Simulation summary

crystal	space group	system	theory	remark	result
Sc4RhCu2Ga	R-3m	(10-10) surface, 4.0 Å film	BLYP	doubtful: it includes the strain energy of another functional's geometry	specific surface energy 1.24 J m-2
GaAl7P8	P-42m	Si substituting for Al (site 2 of 4), 1 in 14	r²SCAN+D3(BJ)-ATM	doubtful	cell spin magnetic moment 0.192 μ_B; maximum site-projected spin moment 0.021 μ_B
zinc(II) oxide(11$\bar{2}$0) slab	R3m	4.8 Å thick film	r2SCAN	-	specific surface energy 1.19 J m-2
PdK$_2$S$_2$	Pbam	-	PBEsol	-	calculated band gap E$_g$ 1.00 eV